crystal & symmetry & case & functional & remark & result & experiment \\
\hline
baddeleyite-type hafnia (010) & - & thickness t = 5.2 Å & PBEsol & - & ionization potential (IP) 3.9 eV & - \\
Ag$_{3}$LiO$_{2}$ & Ibam & neutral $\mathrm{O_{i}}$, 24-atom supercell, referenced to the pure elements & PBE & - & formation energy E$_{f}$ 1.2 eV & - \\
As1 Br2 Rb1 Sn2 & P-6m2 & - & PBEsol & - & lattice parameter a 4.204 angstrom; unit-cell edge length c 12.20 angstrom & - \\
Sn$_{6}$Cu$_{2}$Au$_{3}$Co (10$\bar{1}$0) & P$\bar{3}$m1 & thickness t = 3.6 Å & r2SCAN & - & vacuum work function 4.6 eV & - \\
hafnium titanate (HfTiO$_{4}$) & P$\bar{4}$2$_{1}$m & (100) surface plane, thickness t = 9.4 Å & AM05 & - & calculated band gap 2.9 eV & HfTiO4 (orthorhombic, Pbcn): optical gap 3.42 eV (film, as deposited, indirect allowed transition, XPS Hf:Ti 0.48:0.52, optical absorption) \\
TiHfGe$_{2}$Si$_{2}$ (110) & F222 & thickness t = 10.9 Å & PBE & - & vacuum work function 4.0 eV & - \\
Janus SnSSe & P3m1 & sheet, 1 layer & PBE+D3(BJ) & doubtful & ionization potential (IP) 6.3 eV & - \\
Nb3Sb & Pm-3n & - & PBEsol & - & bulk modulus K 187 GPa & - \\
platinum digermanide (PtGe$_{2}$) & Pnnm & (001) surface plane, thickness t = 4.4 Å & LDA & - & calculated band gap 0.0 eV & bulk PtGe2 (Pnnm): band gap 0 eV (metallic, no gap) \\
NiSi2 & Immm & Zn substituting for Si, under +2% of biaxial strain in the (110) plane, 1 in 16 & PBEsol & - & lattice parameter a 3.744 angstrom; length of lattice vector b 3.887 angstrom; unit-cell edge length c 5.497 angstrom; mean distance between the dopant and its 4 nearest neighbours 2.421 angstrom; relative variation of the volume per atom -0.119 % & - \\
mercury telluride (HgTe) & I$\bar{4}$m2 & (100) surface plane, thickness t = 11.8 Å & LDA & - & density of electronic states g(E) within roughly 0.2 eV on either side of the Fermi level 0.322 states/eV per atom & - \\
cassiterite (tin dioxide) & - & (001) surface plane, thickness t = 6.4 Å & HSE06@PBE & - & calculated minimum vertical band gap 2.429 eV & bulk SnO2 (rutile, P42/mnm): band gap 3.6 eV (direct, low temperature) \\